We ran r2SCAN ΔSCF on r2SCAN+rVV10 geometries on a surface Ta atom (bonded to H and 10 Ta, and to C and N of the adsorbate; 0.1 Å above the adsorbate-free surface's top heavy atom) beside reacted SiMe2(NMe2)2 (split into C4H12NSi (on Ta), C2H5N (on Ta) and H (on Ta)) on bare Ta(110) (coverage 0.81 per nm²) (remark: its lab check passed, but had no case like this; other products may be lower) and found that its core-level Ta 4f7/2 binding energy (from the Fermi level, calibrated to one measured line) is 22.20 eV, its core-level Ta 4f7/2 binding-energy shift (relative to the substrate's own line) is 0.63 eV, its initial-state part of the Ta 4f7/2 shift (relative to the substrate's own line) is 0.69 eV and its final-state (screening) part of the Ta 4f7/2 shift (relative to the substrate's own line) is -0.06 eV.

When a surface Ta atom (bonded to 5 N, and to Cl and W of the adsorbate; 0.4 Å below the adsorbate-free surface's top heavy atom; one of 2 alike) beside intact adsorbed WCl5 on bare, distorted (100) surface of cubic TaN (adsorbed at an areal density of 0.65/nm²) is calculated with PBEsol ΔSCF on r2SCAN+rVV10 geometries (remark: its lab check passed, but had no case like this; the thin slab distorts; the surface is metastable, as it has a lower form; the slab is probably too thin, so it may be 0.4 eV off; its calibration, in a metal, may not carry over), the core-level Ta 4f7/2 binding energy (from the Fermi level, calibrated to one measured line) is 23.86 eV.